According to DFT (r2SCAN), GeW<sub>6</sub> (P4/nmm, tetragonal) has a calculated density of 17.77 g/cc, a decomposition energy ΔE<sub>d</sub> (compound minus competing phases) of 36 meV per atom, a cohesive energy (E<sub>coh</sub>) of 7.35 eV/atom and a density of states at the Fermi energy of 0.34 per eV per atom.

According to r2SCAN+rVV10, Os<sub>4</sub>Tm<sub>11</sub> (Fm-3m, cubic) has a calculated density of 12.70 g/cc and a density of states at the Fermi energy of 0.36 per eV per atom.

According to DFT (r2SCAN), BCoMn (Pmma, orthorhombic) has a calculated density of 7.45 g/cc, a decomposition energy ΔE<sub>d</sub> (compound minus competing phases) of -54 meV per atom, a cohesive energy (E<sub>coh</sub>) of 5.09 eV/atom and a density of states at the Fermi energy of 0.34 per eV per atom.

At the DFT (r2SCAN) level, Cu<sub>2</sub>O<sub>3</sub>Si (P1, triclinic) shows a calculated density of 4.30 g/cc and a cohesive energy (E<sub>coh</sub>) of 5.18 eV/atom.

At the DFT (r2SCAN) level, NiInGe (C2/m) shows a calculated density of 7.56 g/cc, a decomposition energy ΔE<sub>d</sub> (compound minus competing phases) of 79 meV per atom, a cohesive energy (E<sub>coh</sub>) of 3.75 eV/atom and a density of states at the Fermi energy of 0.25 per eV per atom.

At the DFT (r2SCAN) level, Ag<sub>2</sub>NiZr (Cmcm, orthorhombic) shows a calculated density of 8.97 g/cc, a decomposition energy ΔE<sub>d</sub> (compound minus competing phases) of 182 meV per atom, a cohesive energy (E<sub>coh</sub>) of 4.07 eV/atom and a density of states at the Fermi energy of 0.59 per eV per atom.

At the r2SCAN+U level, Cu<sub>2</sub>NiO<sub>5</sub>Zn (Cmmm, orthorhombic) shows a calculated density of 4.77 g/cc, a decomposition energy ΔE<sub>d</sub> (compound minus competing phases) of 241 meV per atom and a density of states at the Fermi energy of 0.29 per eV per atom.

According to r2SCAN+rVV10, AuCu<sub>4</sub>O<sub>4</sub>P (P-1, triclinic) has a calculated density of 7.75 g/cc and a decomposition energy ΔE<sub>d</sub> (compound minus competing phases) of 36 meV per atom.

According to r2SCAN+rVV10, Se<sub>2</sub>Te<sub>3</sub>Zn<sub>5</sub> (P2<sub>1</sub>, monoclinic) has a calculated density of 5.60 g/cc, a decomposition energy ΔE<sub>d</sub> (compound minus competing phases) of 18 meV per atom and a cohesive energy (E<sub>coh</sub>) of 2.77 eV/atom.

At the DFT (r2SCAN) level, AlMgN<sub>3</sub>Sr<sub>2</sub> (P2<sub>1</sub>/c, monoclinic) shows a calculated density of 4.30 g/cc, a decomposition energy ΔE<sub>d</sub> (compound minus competing phases) of 45 meV per atom and a cohesive energy (E<sub>coh</sub>) of 4.37 eV/atom.

At the r2SCAN+rVV10 level, GaNi<sub>3</sub>P<sub>3</sub> (Imm2, orthorhombic) shows a calculated density of 5.29 g/cc, a decomposition energy ΔE<sub>d</sub> (compound minus competing phases) of 194 meV per atom, a cohesive energy (E<sub>coh</sub>) of 4.38 eV/atom and a density of states at the Fermi energy of 0.58 per eV per atom.

According to DFT (r2SCAN), KOsBeH7 (P4122) has a calculated density of 3.69 g/cc, a decomposition energy ΔE<sub>d</sub> (compound minus competing phases) of -67 meV per atom and a cohesive energy (E<sub>coh</sub>) of 3.16 eV/atom.

According to DFT (r2SCAN), Bi<sub>4</sub>Cu<sub>2</sub>Sn<sub>2</sub>Sr (P2<sub>1</sub>/m, monoclinic) has a calculated density of 8.73 g/cc, a decomposition energy ΔE<sub>d</sub> (compound minus competing phases) of 118 meV per atom, a cohesive energy (E<sub>coh</sub>) of 2.92 eV/atom and a density of states at the Fermi energy of 0.45 per eV per atom.

At the DFT (r2SCAN) level, O<sub>12</sub>Pd<sub>4</sub>Ru<sub>5</sub> (P2/m, monoclinic) shows a calculated density of 7.87 g/cc, a cohesive energy (E<sub>coh</sub>) of 4.76 eV/atom and a density of states at the Fermi energy of 0.406 per eV per atom.

According to DFT (r2SCAN), InO<sub>4</sub>Pa (P2<sub>1</sub>2<sub>1</sub>2, orthorhombic) has a calculated density of 8.15 g/cc, a decomposition energy ΔE<sub>d</sub> (compound minus competing phases) of 55 meV per atom and a cohesive energy (E<sub>coh</sub>) of 6.32 eV/atom.

According to r2SCAN+rVV10, (ClOF3)(ClF3) (P212121) has a calculated density of 2.46 g/cc and a cohesive energy (E<sub>coh</sub>) of 1.84 eV/atom.

According to r2SCAN+rVV10, RhSbSe<sub>5</sub>Zr (P-1, triclinic) has a calculated density of 5.79 g/cc, a decomposition energy ΔE<sub>d</sub> (compound minus competing phases) of 134 meV per atom and a cohesive energy (E<sub>coh</sub>) of 4.27 eV/atom.

At the DFT (r2SCAN) level, CoRh<sub>2</sub> (R-3m, rhombohedral) shows a calculated density of 11.34 g/cc, a decomposition energy ΔE<sub>d</sub> (compound minus competing phases) of 53 meV per atom, a cohesive energy (E<sub>coh</sub>) of 5.17 eV/atom and a density of states at the Fermi energy of 0.93 per eV per atom.

According to DFT (r2SCAN), CrRhV<sub>4</sub> (Pmma, orthorhombic) has a calculated density of 7.54 g/cc, a decomposition energy ΔE<sub>d</sub> (compound minus competing phases) of 30 meV per atom, a cohesive energy (E<sub>coh</sub>) of 4.83 eV/atom and a density of states at the Fermi energy of 0.39 per eV per atom.

According to r2SCAN+rVV10, I-Cu<sub>2</sub>Se<sub>4</sub>W has a calculated density of 6.33 g/cc and a cohesive energy (E<sub>coh</sub>) of 4.29 eV/atom.

According to DFT (r2SCAN), Ga<sub>3</sub>N<sub>4</sub>Sc (P3m1, trigonal) has a calculated density of 5.31 g/cc, a decomposition energy ΔE<sub>d</sub> (compound minus competing phases) of 131 meV per atom and a cohesive energy (E<sub>coh</sub>) of 4.87 eV/atom.

According to r2SCAN+rVV10, MoO<sub>7</sub>Si<sub>2</sub> (P2<sub>1</sub>, monoclinic) has a calculated density of 3.42 g/cc, a decomposition energy ΔE<sub>d</sub> (compound minus competing phases) of 23 meV per atom and a cohesive energy (E<sub>coh</sub>) of 6.20 eV/atom.

At the DFT (r2SCAN) level, EuS<sub>6</sub>Ta<sub>2</sub> (P-3, trigonal) shows a calculated density of 5.38 g/cc, a decomposition energy ΔE<sub>d</sub> (compound minus competing phases) of 29 meV per atom and a cohesive energy (E<sub>coh</sub>) of 5.36 eV/atom.

According to DFT (r2SCAN), BaLaO<sub>2</sub> (P-3m1, trigonal) has a calculated density of 5.84 g/cc, a decomposition energy ΔE<sub>d</sub> (compound minus competing phases) of 49 meV per atom, a cohesive energy (E<sub>coh</sub>) of 5.87 eV/atom and a density of states at the Fermi energy of 0.14 per eV per atom.

According to r2SCAN+rVV10, Ge<sub>2</sub>Te (Cmcm, orthorhombic) has a calculated density of 5.43 g/cc, a decomposition energy ΔE<sub>d</sub> (compound minus competing phases) of 51 meV per atom, a cohesive energy (E<sub>coh</sub>) of 3.54 eV/atom and a density of states at the Fermi energy of 0.11 per eV per atom.

According to DFT (r2SCAN), Au<sub>2</sub>GeV<sub>5</sub> (I4/mcm, tetragonal) has a calculated density of 9.76 g/cc, a cohesive energy (E<sub>coh</sub>) of 4.38 eV/atom and a density of states at the Fermi energy of 0.495 per eV per atom.

At the r2SCAN+rVV10 level, As<sub>5</sub>F<sub>12</sub>In<sub>3</sub> (P6<sub>3</sub>mc, hexagonal) shows a calculated density of 4.37 g/cc, a decomposition energy ΔE<sub>d</sub> (compound minus competing phases) of 150 meV per atom and a cohesive energy (E<sub>coh</sub>) of 3.71 eV/atom.

According to r2SCAN+rVV10, HgMg<sub>4</sub>O<sub>5</sub> (I4/m, tetragonal) has a calculated density of 6.02 g/cc, a decomposition energy ΔE<sub>d</sub> (compound minus competing phases) of 136 meV per atom and a cohesive energy (E<sub>coh</sub>) of 4.60 eV/atom.

At the r2SCAN+rVV10 level, NbS<sub>4</sub>V (Pbcm, orthorhombic) shows a calculated density of 4.03 g/cc and a cohesive energy (E<sub>coh</sub>) of 5.14 eV/atom.

At the DFT (r2SCAN) level, As<sub>4</sub>Ba<sub>2</sub>MoV<sub>3</sub> (P4/nmm, tetragonal) shows a calculated density of 6.18 g/cc, a decomposition energy ΔE<sub>d</sub> (compound minus competing phases) of 27 meV per atom, a cohesive energy (E<sub>coh</sub>) of 4.34 eV/atom and a density of states at the Fermi energy of 0.43 per eV per atom.

At the r2SCAN+rVV10 level, C2SO4F4 (P21/c) shows a calculated density of 2.32 g/cc, a decomposition energy ΔE<sub>d</sub> (compound minus competing phases) of 191 meV per atom and a cohesive energy (E<sub>coh</sub>) of 4.48 eV/atom.

At the r2SCAN+rVV10 level, Mg<sub>3</sub>NTe<sub>2</sub> (Cm, monoclinic) shows a calculated density of 3.84 g/cc, a decomposition energy ΔE<sub>d</sub> (compound minus competing phases) of 231 meV per atom and a cohesive energy (E<sub>coh</sub>) of 3.27 eV/atom.